Within r²SCAN, a (001) slab of Ge$_{2}$Si (space group I4/mmm) is found to have a specific surface energy of 0.97 J/m2.